Simulation summary

r2SCAN meta-GGA run on indium gallium oxide (amorphous, 1 In per 5 Ga), O atom (bonded to 1 In and 3 Ga; 2.37 Å from the defect) at interstitial H (charge -1; as H on metal; nearest metals Ga at 1.7 Å, In at 1.8 Å, Ga at 2.3 Å, In at 2.8 Å and Ga at 3.6 Å) (remark: not checked against measurements; a learned potential made the glass; usually not the lowest form at this charge; without the cell's charged background, about 0.2 eV higher per unit of positive charge; with the core hole its sign may differ) finished: O 1s binding energy shift in the initial-state approximation, relative to the O mean in the pristine film = 0.62 eV, initial-state ΔBE(O 1s) vs. the same atom without the defect = -0.18 eV
r2SCAN meta-GGA run on amorphous InGaZnO4 (cooled at 270 K/ps), O atom (bonded to 2 In and 1 Zn; 2.28 Å from the defect) at an O vacancy with one H 4.6 Å away (charge +1; as H on metal; the missing O was bonded to 1 In and 3 Zn; the metals nearest to the vacant site are Zn at 1.9 Å, Zn at 2.3 Å, In at 2.6 Å, Zn at 2.9 Å and Ga at 3.2 Å) (remark: not checked against measurements; a learned potential made the glass; includes a lasting rearrangement of the glass; without the cell's charged background, about 0.2 eV higher per unit of positive charge; with the core hole its sign may differ) finished: O 1s binding energy shift in the initial-state approximation, relative to the O mean in the pristine film = -0.06 eV, initial-state ΔBE(O 1s) vs. the same atom without the defect = 0.43 eV
r2SCAN meta-GGA run on amorphous In-Ga-Zn-O (In:Ga:Zn = 2:3:1), O atom (neighbours Ga at 1.95 Å (which has 5 O), In at 2.09 Å (4 O), In at 2.32 Å (5 O), In at 2.39 Å (6 O); 2.66 Å from the defect) at an O vacancy holding one H (charge +1; as H on metal; the missing O was bonded to 2 In and 2 Ga; nearest metals Ga at 1.9 Å, Ga at 2.2 Å, In at 2.4 Å, In at 2.4 Å and Zn at 3.5 Å) (remark: not checked against measurements; a learned potential made the glass; without the cell's charged background, about 0.2 eV higher per unit of positive charge; with the core hole its sign may differ) finished: O 1s binding energy shift in the initial-state approximation, relative to the O mean in the pristine film = 0.41 eV, initial-state ΔBE(O 1s) vs. the same atom without the defect = 0.55 eV
r2SCAN meta-GGA run on amorphous Ga-Zn oxide (Ga:Zn = 2:1), O atom (bonded to 2 Ga and 1 Zn; to 2 Ga and 2 Zn without the defect; 1.79 Å from the defect) at an O vacancy (charge 0; the missing O was bonded to 3 Ga; nearest metals Ga at 1.4 Å, Ga at 2.2 Å, Ga at 2.8 Å, Zn at 3.3 Å and Ga at 3.3 Å) (remark: not checked against measurements; a learned potential made the glass; with the core hole its sign may differ) finished: O 1s binding energy shift in the initial-state approximation, relative to the O mean in the pristine film = 0.51 eV, initial-state ΔBE(O 1s) vs. the same atom without the defect = 0.00 eV
r2SCAN meta-GGA run on indium gallium oxide (amorphous, 3 In per 1 Ga), O atom (bonded to 3 In and 1 Ga; 3.83 Å from the defect) at interstitial H (charge +1; as a hydroxyl; nearest metals In at 2.4 Å, In at 2.6 Å, Ga at 2.8 Å, In at 2.8 Å and In at 3.0 Å) (remark: not checked against measurements; a learned potential made the glass; includes a lasting rearrangement of the glass; without the cell's charged background, about 0.2 eV higher per unit of positive charge; with the core hole its sign may differ) finished: O 1s binding energy shift in the initial-state approximation, relative to the O mean in the pristine film = 0.59 eV, initial-state ΔBE(O 1s) vs. the same atom without the defect = 0.03 eV
r2SCAN meta-GGA run on gallium zinc oxide (amorphous, 1 Ga per 1 Zn), O atom (bonded to 3 Ga; 3.65 Å from the defect) at interstitial H (charge -1; as H on metal; nearest metals Zn at 1.7 Å, Zn at 1.7 Å, Zn at 3.2 Å, Ga at 3.3 Å and Ga at 3.3 Å) (remark: not checked against measurements; a learned potential made the glass; usually not the lowest form at this charge; without the cell's charged background, about 0.2 eV higher per unit of positive charge; with the core hole its sign may differ) finished: O 1s binding energy shift in the initial-state approximation, relative to the O mean in the pristine film = 0.42 eV, initial-state ΔBE(O 1s) vs. the same atom without the defect = 0.03 eV
r2SCAN meta-GGA run on indium zinc oxide (amorphous, 1 In per 2 Zn), O atom (bonded to 2 In and 2 Zn; to 3 In and 1 Zn without the defect; 2.94 Å from the defect) at an O vacancy (charge +2; the missing O was bonded to 2 In and 2 Zn; nearest metals In at 2.4 Å, In at 2.4 Å, Zn at 2.5 Å, Zn at 2.5 Å and Zn at 2.8 Å) (remark: not checked against measurements; a learned potential made the glass; includes a lasting rearrangement of the glass; without the cell's charged background, about 0.2 eV higher per unit of positive charge; with the core hole its sign may differ) finished: O 1s binding energy shift in the initial-state approximation, relative to the O mean in the pristine film = -0.45 eV, initial-state ΔBE(O 1s) vs. the same atom without the defect = -0.10 eV
r2SCAN meta-GGA run on indium zinc oxide (amorphous, 1 In per 1 Zn), O atom (bonded to 1 In and 3 Zn; 3.14 Å from the defect) at an O vacancy (charge +2; the missing O was bonded to 2 In and 2 Zn; nearest metals Zn at 2.4 Å, In at 2.5 Å, Zn at 2.7 Å, In at 2.8 Å and Zn at 2.9 Å) (remark: not checked against measurements; a learned potential made the glass; without the cell's charged background, about 0.2 eV higher per unit of positive charge; with the core hole its sign may differ) finished: O 1s binding energy shift in the initial-state approximation, relative to the O mean in the pristine film = -0.28 eV, initial-state ΔBE(O 1s) vs. the same atom without the defect = 0.02 eV
r2SCAN meta-GGA run on amorphous In-Ga-Zn-O (In:Ga:Zn = 3:2:1), O atom (neighbours Ga at 1.89 Å (which has 4 O), Ga at 1.90 Å (3 O), In at 2.14 Å (5 O), In at 2.45 Å (6 O); 2.51 Å from the defect) at an O vacancy holding one H (charge +1; as H on metal; the missing O was bonded to 2 In and 2 Ga; nearest metals Ga at 1.8 Å, Ga at 2.1 Å, In at 2.5 Å, In at 2.6 Å and In at 3.6 Å) (remark: not checked against measurements; a learned potential made the glass; without the cell's charged background, about 0.2 eV higher per unit of positive charge; with the core hole its sign may differ) finished: O 1s binding energy shift in the initial-state approximation, relative to the O mean in the pristine film = 0.70 eV, initial-state ΔBE(O 1s) vs. the same atom without the defect = 0.34 eV
r2SCAN meta-GGA run on amorphous In-Ga-Zn oxide (In:Ga:Zn = 1:4:1), O atom (bonded to 3 Ga; 3.36 Å from the defect) at an O vacancy with one H 2.0 Å away (charge -1; as H on metal; the missing O was bonded to 1 In and 2 Ga; the metals nearest to the vacant site are Ga at 1.5 Å, In at 1.6 Å, Ga at 2.3 Å, Ga at 3.3 Å and Zn at 3.6 Å) (remark: not checked against measurements; a learned potential made the glass; metals trap two of the electrons, and in HSE06 such forms are almost never as stable as charge +1; without the cell's charged background, about 0.2 eV higher per unit of positive charge; with the core hole its sign may differ) finished: O 1s binding energy shift in the initial-state approximation, relative to the O mean in the pristine film = 0.03 eV, initial-state ΔBE(O 1s) vs. the same atom without the defect = 0.03 eV
r2SCAN meta-GGA run on indium gallium oxide (amorphous, 2 In per 1 Ga), O atom (neighbours Ga at 2.03 Å (which has 5 O), Ga at 2.04 Å (5 O), In at 2.18 Å (5 O), In at 2.37 Å (6 O); 2.42 Å from the defect) at interstitial H (charge -1; as H on metal; nearest metals Ga at 1.7 Å, In at 2.2 Å, In at 2.8 Å, Ga at 2.9 Å and Ga at 3.1 Å) (remark: not checked against measurements; a learned potential made the glass; the structure isn't a minimum in HSE06; usually not the lowest form at this charge; without the cell's charged background, about 0.2 eV higher per unit of positive charge; with the core hole its sign may differ) finished: O 1s binding energy shift in the initial-state approximation, relative to the O mean in the pristine film = 0.01 eV, initial-state ΔBE(O 1s) vs. the same atom without the defect = 0.48 eV
r2SCAN meta-GGA run on amorphous In-Ga-Zn-O (In:Ga:Zn = 1:1:4), O atom (bonded to 1 In and 3 Zn; 2.97 Å from the defect) at interstitial H (charge -1; as a hydroxyl; nearest metals Zn at 2.5 Å, Zn at 2.7 Å, Zn at 2.8 Å, Zn at 2.8 Å and Ga at 3.0 Å) (remark: not checked against measurements; a learned potential made the glass; metals trap two of the electrons, and in HSE06 such forms are almost never as stable as charge +1; without the cell's charged background, about 0.2 eV higher per unit of positive charge; with the core hole its sign may differ) finished: O 1s binding energy shift in the initial-state approximation, relative to the O mean in the pristine film = 0.17 eV, initial-state ΔBE(O 1s) vs. the same atom without the defect = -0.12 eV